When Cu₂SO₃ in P2₁/c, #14 is calculated with SevenNet-0 (machine-learned potential), the atomic volume is 11.9 Å^3/atom.
We ran SCAN on K2Ge2Br4ICl in Pm (remark: doubtful) and found that its direction-averaged hole mass m_h (harmonic mean) is 1.428 m0.
When HfV in Pm-3m (spins up-up-down-down) is calculated with LDA, the electronic density of states near the Fermi level (within about 0.4 eV) is 1.663 states/eV per atom and the max. atomic spin moment m_s is 1.224 μB.
When C₈H₇SbSe₂ in P2₁, #4 is calculated with r²SCAN+D3(BJ), the atomic volume is 13.8 Å^3/atom.
We ran PET-OMat-S (machine-learned potential) on NiMn₆Fe₂Sc₃ in R-3m, #166 and found that its C44 is 59.32 GPa and its ν (Hill average) is 0.389.
We ran r2SCAN on Ni₄PdCo₃ in Pmm2, #25 and found that its atomic volume is 11.2 Å^3/atom.
When Fe5Co2Pt in R3m is calculated with MACE-MPA-0 (machine-learned potential), the C44 is 63.04 GPa, the ν (Hill average) is 0.335, the polycrystalline longitudinal sound velocity is 5.426 km s⁻¹, the transverse elastic wave velocity in the polycrystal is 2.705 km s⁻¹ and the θ_D from elastic constants is 390.4 K.
We ran PBEsol+D3(BJ) on Ag₂SiTe₃ in Cc, #9 (remark: doubtful: it includes the strain energy of another functional's geometry) and found that its ΔH_f is 0.10 eV atom⁻¹.
We ran r2SCAN on Pt₂Au₇ in P-31m, #162 and found that its atomic volume is 17.0 Å^3/atom.
We ran HSE06 on GaB₂As₂Sb in Imm2, #44 ((100) in-plane biaxial strain of +0.5%) and found that its theoretical energy gap is 0.00 eV.
We ran PBEsol on Al₂CoPd₆ in Fmmm, #69 (remark: not the ground state) and found that its frequency of the lowest Γ-point optical mode (negative values denote imaginary frequencies) is 104.2 1/cm.
When SnZrMg₂N₄ in P2/m, #10 is calculated with PBEsol+SOC, the theoretical minimum direct band gap is 1.532 eV.
When Sn₃MgO₄ in I4mm, #107 is calculated with r²SCAN+D3(BJ), the ΔH_f is -1.73 eV atom⁻¹.
We ran MACE-MPA-0 (machine-learned potential) on TiPt2Al in P4/mmm (on the lattice of TiCu2Al) and found that its VRH shear modulus G is 115.9 GPa, its E_Hill is 312.7 GPa, its C11 is 458.1 GPa, its C12 is 262.2 GPa, its C13 is 292.9 GPa and its C33 is 497.9 GPa.
We ran r2SCAN on delta-tungsten monocarbide ([1-100] axis strained uniaxially by -1.2%) and found that its electronic density of states near the Fermi level (within about 0.2 eV) is 0.127 states/eV per atom, its strain energy per atom is 2.867 meV per atom and its uniaxial tensile stress (negative in compression) is -7.536 GPa.
When Ba2NbSnO6 in P4/mmm is calculated with SevenNet-l3i5 (machine-learned potential), the atomic volume is 14.8 Å^3/atom.
We ran PBEsol on zircon scandium orthovanadate ([001] axis strained uniaxially by -3.6%) and found that its threshold energy for strong absorption (10 per micrometer) is 3.626 eV, its R at 589 nm is 19.16 %, its n at 589 nm is 2.557, its imaginary part of the refractive index at 589 nm is 0.000, its n at 193 nm is 2.576 and its imaginary part of the refractive index at 193 nm is 1.701.
When Ni₃Co₄Ag in P3m1, #156 ((0001) in-plane biaxial strain of -0.75%) is calculated with r2SCAN, the electronic density of states near the Fermi level (within about 0.2 eV) is 0.928 states/eV per atom, the spin polarisation in the vicinity of the Fermi level is -69.49 %, the max. atomic spin moment m_s is 1.888 μB, the strain energy per atom is 1.712 meV per atom and the mean in-plane stress σ_∥ (positive = tensile) is -3.248 GPa.
When Ca2Ga2O5 in Ima2 (-1.2% uniaxial strain along [010]) is calculated with AK13, the theoretical energy gap is 3.60 eV.
When SrBaO4 in C2/m is calculated with mBJ, the theoretical minimum direct band gap is 4.421 eV.
When Au₃NiHf₈ in P4/mmm, #123 is calculated with PET-OMat-S (machine-learned potential), the frequency of the lowest Γ-point optical mode (negative values denote imaginary frequencies) is 29.43 1/cm.
When WAs in Pnma is calculated with r2SCAN, the ρ_calc is 13.13 g/cm^3, the mean NN distance is 2.555 angstrom, the cell parameter a is 6.108 angstrom, the b is 3.403 angstrom, the cell length c is 6.296 angstrom and the ⟨d_NN⟩ (W site, 6-fold coordination) is 2.610 angstrom.
We ran PBEsol on PtIrGe₂Si₂ in R-3m, #166 ((0001) in-plane biaxial strain of +1.2%) (remark: doubtful) and found that its strain energy per atom is 2.285 meV per atom.
We ran EAM (force field) on Pt2Co4Pd in R3m and found that its C44 is 60.83 GPa, its ν (Hill average) is 0.357, its polycrystalline longitudinal sound velocity is 4.642 km s⁻¹, its transverse elastic wave velocity in the polycrystal is 2.191 km s⁻¹ and its θ_D from elastic constants is 312.7 K.
We ran SCAN+rVV10 on MoReSe₄ in Cmm2, #35 and found that its ΔH_f is -0.38 eV atom⁻¹.
When PdRbCsSi₂ in P3m1, #156 is calculated with vdW-DF-C09, the electron effective mass is 0.26 m0.
We ran evGW0@r²SCAN on BaSbS₂F in P2₁/c, #14 and found that its theoretical minimum direct band gap is 3.373 eV.
We ran r²SCAN0 on InKCl₃ in R3, #146 and found that its theoretical minimum direct band gap is 4.581 eV.
When Pt₂SnSSe₅ in P3m1, #156 is calculated with r²SCAN+D3(BJ), the atomic volume is 22.3 Å^3/atom.
We ran MACE-MPA-0+D3(BJ) (machine-learned potential) on La₂GeBr₂ in P-3m1, #164 (+2.25% shear deformation between [1-100] and [11-20]) and found that its strain energy per atom is 0.840 meV per atom and its shearing stress is 0.372 GPa.
When TaZr₂Te₆ in C2/m, #12 is calculated with vdW-DF3-opt1, the electronic density of states near the Fermi level (within about 0.2 eV) is 0.478 states/eV per atom.
We ran PBEsol on La4SnPbGe4 in P4/m and found that its atomic volume is 25.8 Å^3/atom.